Task: estimate the r2SCAN+U result for orthorhombic F$_{5}$Fr$_{2}$Ti (Pmmm).
Answer: electron effective mass 19.00 m₀

Q: What does DFT (r2SCAN) give for tetragonal Ga$_{2}$HfLi$_{2}$Pt$_{2}$Ti (P-4m2)?
A: The electron effective mass is 1.50 m₀.

Q: What does DFT (r2SCAN) give for tetragonal BiF$_{2}$O$_{2}$Y (P-4m2)?
A: The electron effective mass is 0.45 m₀.

Q: What does DFT (r2SCAN) give for SrPdPuO6 (P-31c)?
A: The electron effective mass is 32.00 m₀.